According to r2SCAN meta-GGA, the (111) surface of BaCuO2 (barium cuprate) (space group No. 63) (remark: on (111), next to Ba and O) has a H2 dissociation barrier relative to the adsorbed molecule at the r2SCAN level of 0.36 eV, a dissociative adsorption barrier of gas-phase H2 (r2SCAN) of 0.27 eV, a dissociative chemisorption energy of H2 with fragments on neighbouring sites at the r²SCAN level of 0.26 eV and a DFT-r2SCAN transition-state energy for bond cleavage in H2 of 0.27 eV.

At the r2SCAN meta-GGA level, ZnBeSi2N4(100) (space group No. 82) (remark: on (100), nearest to Si and Zn) shows a H2 dissociation barrier relative to the adsorbed molecule at the r2SCAN level of 0.60 eV, a dissociative adsorption barrier of gas-phase H2 (r2SCAN) of 0.46 eV and a DFT-r2SCAN transition-state energy for bond cleavage in H2 of 0.46 eV.

According to r2SCAN meta-GGA, MgGa2SnAs4(102) (space group No. 121) (remark: on (102), next to As and Ga) has a H2 dissociation barrier relative to the adsorbed molecule at the r2SCAN level of 0.58 eV, a dissociative adsorption barrier of gas-phase H2 (r2SCAN) of 0.492 eV, a dissociative chemisorption energy of H2 with fragments on neighbouring sites at the r²SCAN level of -0.31 eV and a DFT-r2SCAN transition-state energy for bond cleavage in H2 of 0.49 eV.

At the r2SCAN meta-GGA level, MgZn2Te3(010) (space group No. 9) (remark: on (010), next to Te and Zn) shows a H2 dissociation barrier relative to the adsorbed molecule at the r2SCAN level of 1.38 eV, a dissociative adsorption barrier of gas-phase H2 (r2SCAN) of 1.281 eV, a dissociative chemisorption energy of H2 with fragments on neighbouring sites at the r²SCAN level of 1.15 eV and a DFT-r2SCAN transition-state energy for bond cleavage in H2 of 1.28 eV.

At the r2SCAN meta-GGA level, the (011) surface of RhGe (space group Pnma) (remark: on (011), next to Rh) shows a H2 dissociation barrier relative to the adsorbed molecule at the r2SCAN level of 0.12 eV, a dissociative chemisorption energy of H2 with fragments on neighbouring sites at the r²SCAN level of -0.10 eV and a DFT-r2SCAN transition-state energy for bond cleavage in H2 of -0.02 eV.

At the r2SCAN meta-GGA level, V3GaN(130) (space group No. 63) (remark: on (130), next to V) shows a H2 dissociation barrier relative to the adsorbed molecule at the r2SCAN level of 0.08 eV and a DFT-r2SCAN transition-state energy for bond cleavage in H2 of -0.42 eV.

According to r2SCAN meta-GGA, Nb4NiGa(211) (space group No. 124) (remark: on (211), next to Nb) has a H2 dissociation barrier relative to the adsorbed molecule at the r2SCAN level of 0.07 eV, a dissociative chemisorption energy of H2 with fragments on neighbouring sites at the r²SCAN level of -2.09 eV and a DFT-r2SCAN transition-state energy for bond cleavage in H2 of -0.37 eV.

At the r2SCAN meta-GGA level, CuZn2AlSe4(102) (space group No. 121) (remark: on (102), next to Al and Se) shows a H2 dissociation barrier relative to the adsorbed molecule at the r2SCAN level of 0.84 eV, a dissociative adsorption barrier of gas-phase H2 (r2SCAN) of 0.781 eV, a dissociative chemisorption energy of H2 with fragments on neighbouring sites at the r²SCAN level of 0.16 eV and a DFT-r2SCAN transition-state energy for bond cleavage in H2 of 0.78 eV.

According to r2SCAN meta-GGA, the (10-14) surface of ScTiN2 (space group R-3m) (remark: on (10−14), next to N and Sc) has a H2 dissociation barrier relative to the adsorbed molecule at the r2SCAN level of 0.72 eV, a dissociative adsorption barrier of gas-phase H2 (r2SCAN) of 0.605 eV, a dissociative chemisorption energy of H2 with fragments on neighbouring sites at the r²SCAN level of 0.55 eV and a DFT-r2SCAN transition-state energy for bond cleavage in H2 of 0.60 eV.

According to r2SCAN meta-GGA, HfCuSiAs(112) (space group No. 129) (remark: on (112), next to Hf) has a H2 dissociation barrier relative to the adsorbed molecule at the r2SCAN level of 0.17 eV and a DFT-r2SCAN transition-state energy for bond cleavage in H2 of -0.16 eV.

At the r2SCAN meta-GGA level, the (01-12) surface of Ca3UO6 (tricalcium uranate) (space group No. 148) (remark: on (01−12), next to Ca and O) shows a H2 dissociation barrier relative to the adsorbed molecule at the r2SCAN level of 0.25 eV, a dissociative adsorption barrier of gas-phase H2 (r2SCAN) of 0.065 eV, a dissociative chemisorption energy of H2 with fragments on neighbouring sites at the r²SCAN level of -0.20 eV and a DFT-r2SCAN transition-state energy for bond cleavage in H2 of 0.06 eV.

According to r2SCAN meta-GGA, Y2BiO2(103) (space group No. 139) (remark: on (103), next to O and Y) has a H2 dissociation barrier relative to the adsorbed molecule at the r2SCAN level of 0.83 eV, a dissociative adsorption barrier of gas-phase H2 (r2SCAN) of 0.72 eV, a dissociative chemisorption energy of H2 with fragments on neighbouring sites at the r²SCAN level of 0.37 eV and a DFT-r2SCAN transition-state energy for bond cleavage in H2 of 0.72 eV.

According to r2SCAN meta-GGA, HfMoNi6(001) (space group No. 25) (remark: on the second side of (001), next to Ni) has a H2 dissociation barrier relative to the adsorbed molecule at the r2SCAN level of 0.01 eV and a DFT-r2SCAN transition-state energy for bond cleavage in H2 of -0.58 eV.

According to r2SCAN meta-GGA, Zr4Al2S(0001) (space group No. 166) (remark: on (0001), next to Zr) has a H2 dissociation barrier relative to the adsorbed molecule at the r2SCAN level of 0.02 eV, a DFT-r2SCAN transition-state energy for bond cleavage in H2 of -0.13 eV and a dissociative chemisorption energy of H2 with fragments on neighbouring sites at the r²SCAN level of -1.63 eV.

At the r2SCAN meta-GGA level, LaNi3Ge2(101) (space group No. 74) (remark: on (101), next to Ni) shows a H2 dissociation barrier relative to the adsorbed molecule at the r2SCAN level of 0.07 eV and a DFT-r2SCAN transition-state energy for bond cleavage in H2 of -0.09 eV.

At the r2SCAN meta-GGA level, MnFeAl4(110) (space group No. 123) (remark: on (110), next to Mn) shows a H2 dissociation barrier relative to the adsorbed molecule at the r2SCAN level of 0.01 eV and a dissociative chemisorption energy of H2 with fragments on neighbouring sites at the r²SCAN level of -0.43 eV.

According to r2SCAN meta-GGA, TlLa4Te3(001) (space group No. 139) (remark: on the TlLa2Te side of (001), next to La and Tl) has a H2 dissociation barrier relative to the adsorbed molecule at the r2SCAN level of 0.77 eV, a dissociative adsorption barrier of gas-phase H2 (r2SCAN) of 0.595 eV, a dissociative chemisorption energy of H2 with fragments on neighbouring sites at the r²SCAN level of 0.12 eV and a DFT-r2SCAN transition-state energy for bond cleavage in H2 of 0.59 eV.

According to r2SCAN meta-GGA, ZrTa2C3(010) (space group No. 71) (remark: on (010), next to C and Ta) has a H2 dissociation barrier relative to the adsorbed molecule at the r2SCAN level of 0.71 eV, a dissociative adsorption barrier of gas-phase H2 (r2SCAN) of 0.553 eV, a dissociative chemisorption energy of H2 with fragments on neighbouring sites at the r²SCAN level of 0.32 eV and a DFT-r2SCAN transition-state energy for bond cleavage in H2 of 0.55 eV.

At the r2SCAN meta-GGA level, SrMg6Si2(112) (space group No. 123) (remark: on (112), next to Mg and Sr) shows a H2 dissociation barrier relative to the adsorbed molecule at the r2SCAN level of 0.41 eV, a dissociative adsorption barrier of gas-phase H2 (r2SCAN) of 0.311 eV and a DFT-r2SCAN transition-state energy for bond cleavage in H2 of 0.31 eV.

At the r2SCAN meta-GGA level, Zr2AlGe(10-1) (space group No. 11) (remark: on (10−1), next to Zr) shows a H2 dissociation barrier relative to the adsorbed molecule at the r2SCAN level of 0.22 eV and a DFT-r2SCAN transition-state energy for bond cleavage in H2 of -0.12 eV.

At the r2SCAN meta-GGA level, Sc2BiO(100) (space group No. 129) (remark: on (100), next to Sc) shows a H2 dissociation barrier relative to the adsorbed molecule at the r2SCAN level of 0.05 eV, a DFT-r2SCAN transition-state energy for bond cleavage in H2 of -0.42 eV and a dissociative chemisorption energy of H2 with fragments on neighbouring sites at the r²SCAN level of -2.05 eV.

According to r2SCAN meta-GGA, NaPt2Zn4(100) (space group No. 136) (remark: on (100), next to Pt) has a H2 dissociation barrier relative to the adsorbed molecule at the r2SCAN level of 0.30 eV, a dissociative adsorption barrier of gas-phase H2 (r2SCAN) of 0.238 eV, a dissociative chemisorption energy of H2 with fragments on neighbouring sites at the r²SCAN level of -0.16 eV and a DFT-r2SCAN transition-state energy for bond cleavage in H2 of 0.24 eV.

At the r2SCAN meta-GGA level, CrSi2-type tantalum digermanide(0001) (remark: on (0001), next to Ta) shows a H2 dissociation barrier relative to the adsorbed molecule at the r2SCAN level of 0.31 eV, a DFT-r2SCAN transition-state energy for bond cleavage in H2 of -0.31 eV and a dissociative chemisorption energy of H2 with fragments on neighbouring sites at the r²SCAN level of -0.41 eV.

According to r2SCAN meta-GGA, the (010) surface of Sr3Hg2Sn3 (space group Cmcm) (remark: on (010), next to Sn and Sr) has a H2 dissociation barrier relative to the adsorbed molecule at the r2SCAN level of 0.77 eV, a dissociative adsorption barrier of gas-phase H2 (r2SCAN) of 0.68 eV, a dissociative chemisorption energy of H2 with fragments on neighbouring sites at the r²SCAN level of 0.58 eV and a DFT-r2SCAN transition-state energy for bond cleavage in H2 of 0.68 eV.